Calculated properties

(101)-oriented VP$_2$ surface (I4/mcm) by r²SCAN => surface energy γ 1.3 J/m2
MnW6O12 (R-3), (4-1-32) surface by r²SCAN => surface energy γ 1.0 J/m2
(112)-oriented Na$_2$Pd$_9$Hg surface (P4/mmm) by r²SCAN => surface energy γ 1.1 J/m2
(111)-oriented Sr$_2$Sb$_2$O$_7$ surface (Fd$\bar{3}$m) by r²SCAN => surface energy γ 1.5 J/m2
(111)-oriented CaCu$_7$O$_{12}$ surface (Im$\bar{3}$) by r²SCAN => surface energy γ 1.3 J/m2
(001)-oriented LiSrCaMg$_2$AlN$_4$ surface (P2$_1$/m) by r²SCAN => surface energy γ 1.2 J/m2
Ca8Ti7TcO24 (P-1), (011) surface by r²SCAN => surface energy γ 1.3 J/m2
VGa3 (I4/mmm), (001) surface by r²SCAN+rVV10 => surface energy γ 1.7 J/m2